First-principles data

gallium vacancy in the vicinity of the interface between a pseudomorphic Al0.5Ga0.5N layer and GaN(0001), 1.6 Å into the Al0.5Ga0.5N from interface 1, the Ga face, (0001), of GaN against Al0.5Ga0.5N, at a site bonded to 4 N; TASK (remark: one site in one model; one charge is only metastable; the defect moves or rebonds away from this site; the same calculation in HSE06 missed its lab check); Fermi level position above the GaN VBM where the stable charge state changes between +3 and 0: -0.03 eV